Computed values

Task: estimate the transition-state theory on r2SCAN+rVV10 result for the reaction Ca-O + H2O → Ca-OH + H-O of one molecule with one Ca-O bond in a-CaMgSi2O6 (at one 2.45 Å bond picked for a low transition state and for a low product, with the attacked Ca bonded to 5 O, and the leaving O to 1 Si, 1 Mg and 1 Ca at angles of 98° and 137° to the bond) (remark: not checked against measurements; a learned potential made the glass; other bonds change too; the search is unsure in glasses with a metal; rough, as the saddle's unstable mode wasn't resolved; no tunnelling or back reaction).
Answer: log10 of the first-order rate constant in s⁻¹ at 400 °C for a molecule adjacent to the bond 11.0, log₁₀ k_eff (effective rate per bond in s⁻¹, equilibrium with 1 bar gas, 400 °C) 8.0, log10 of the first-order rate constant in s⁻¹ at 900 °C for a molecule adjacent to the bond 11.8 and log₁₀ k_eff (effective rate per bond in s⁻¹, equilibrium with 1 bar gas, 900 °C) 6.4